Calculated properties

compound & symmetry & system & theory & remark & result \\
\hline
tetragonal Ta$_2$PdAu$_3$ & P4mm, No. 99 & - & HSE06 & without LO-TO splitting & ω$_{max}$(Γ) 177 cm⁻¹ \\
tetragonal LaTiZnGe$_2$ & I-4m2, No. 119 & - & PBEsol & - & c-axis Drude plasma frequency 2.629 eV; ρ$_{0λ}$ averaged over transport directions 19.74 10⁻¹⁶ Ω m²; in-plane ρ$_0$ × λ (⊥ c) 21.44 10⁻¹⁶ Ω m²; product of resistivity and electron mean free path along the c direction 17.05 10⁻¹⁶ Ω m²; Poisson's ratio (Voigt–Reuss–Hill average) 0.262; isotropic aggregate V$_P$ 4.876 km s⁻¹ \\
La3SnC & Imm2 & on the lattice of La3SnO & LDA & - & theoretical energy gap 0.00 eV \\
RuIrAu2 & I-4m2 & - & HSE06 & - & elastic modulus C$_{13}$ 205.3 GPa; elastic modulus C$_{33}$ 342.7 GPa; elastic modulus C$_{44}$ 58.27 GPa; Poisson's ratio (Voigt–Reuss–Hill average) 0.382; isotropic aggregate V$_P$ 4.233 km s⁻¹; S-wave velocity of the polycrystalline material 1.850 km s⁻¹ \\